DFT results

We ran a calculation of effective masses (r²SCAN on HSE06's structure, without spin-orbit coupling) on GaAlO3 [R32] and found that its hole mass in the lightest direction is 2.60 mₑ, its hole mass in the heaviest direction is 2.89 mₑ, its holes' distance to the next band at their edge is 0.28 eV, its electrons' least distance to the next band, among the states near their edge is 3.50 eV and its holes' least distance to the next band, among the states near their edge is 0.04 eV.
We ran hybrid DFT (HSE06) on Nb2O5 [I4_1/amd, tetragonal] and found that its calculated least direct gap is 3.63 eV. Measurements on Nb2O5 (orthorhombic, Pbam) find a band gap of 3.5 eV.
We ran DFT (r2SCAN) on BaC4O4 [I4_1/a, tetragonal] and found that its magnetic moment is 0.0 μB/atom.
When PtCdF6 [R-3, rhombohedral] is calculated with DFT (r2SCAN), the magnetic moment is 0.0 μB/atom.